First-principles data

formula & space group & method & net spin moment [Bohr magnetons per atom] \\
\hline
Tl2HgSe4 & Cmc2_1, no. 36 & r2SCAN & 0.00 \\
GdAgTl6 & Fm-3m & r2SCAN & 0.00 \\
ThMgNi4 & F-43m, no. 216 & r2SCAN & 0.00 \\
MgS4 & C2, no. 5 & r²SCAN+rVV10 & 0.00 \\